Calculated properties

r2SCAN meta-GGA gives tetragonal Ca2 O5 Si1 Sr1 (space group P-4c2) a ΔE_f of -3.25 eV atom⁻¹.

r2SCAN meta-GGA gives tetragonal Ag1 Hg2 Zr5 (space group I4/mmm) a ΔE_f of -0.12 eV atom⁻¹.

r²SCAN+rVV10 gives orthorhombic BaCO3·H2O (space group Ama2) a ΔE_f of -1.90 eV atom⁻¹.

r2SCAN meta-GGA predicts that monoclinic N4 Si3 (space group P2/m) has a ΔE_f of -1.19 eV atom⁻¹. When N4 Si3 (β, P63) is measured, the formation enthalpy is -827.8 kJ/mol.

r²SCAN+rVV10 gives rhombohedral Mo14 O76 Te1 V14 (space group R3) a ΔE_f of -2.15 eV atom⁻¹.

r2SCAN meta-GGA gives rhombohedral Ga5 In3 O20 Zn8 (space group R3m) a ΔE_f of -1.82 eV atom⁻¹.

r2SCAN meta-GGA gives orthorhombic B6 Hg1 Mg3 O13 (space group Cmm2) a ΔE_f of -2.52 eV atom⁻¹.

HSE06+D3 predicts that tetragonal ordered In0.5Al0.5Sb (space group I-42d) has a ΔE_f of -0.15 eV atom⁻¹.

r2SCAN meta-GGA gives triclinic Bi3 O8 Sb1 (space group P-1) a ΔE_f of -1.30 eV atom⁻¹.

r2SCAN meta-GGA gives chalcopyrite BeSnAs2 (space group I-42d) a ΔE_f of -0.25 eV atom⁻¹.

HSE06+D3 gives monoclinic Cs2 Cu1 Li3 Te3 (space group C2/m) a ΔE_f of -1.03 eV atom⁻¹.

r²SCAN+rVV10 gives CsAg (space group Pm-3m) a ΔE_f of 0.14 eV atom⁻¹.

HSE06 hybrid DFT gives KPd2GaSe4 (space group P4/nmm) a ΔE_f of -0.72 eV atom⁻¹.

r2SCAN meta-GGA predicts that orthorhombic Ru2 Tc1 Ti3 (space group Cmmm) has a ΔE_f of -0.76 eV atom⁻¹.

revTPSS predicts that ReIr2Al4 (space group I41/amd) has a ΔE_f of -0.62 eV atom⁻¹.

r2SCAN meta-GGA predicts that cubic B6 Ni20 Sn2 V1 (space group Fm-3m) has a ΔE_f of -0.29 eV atom⁻¹.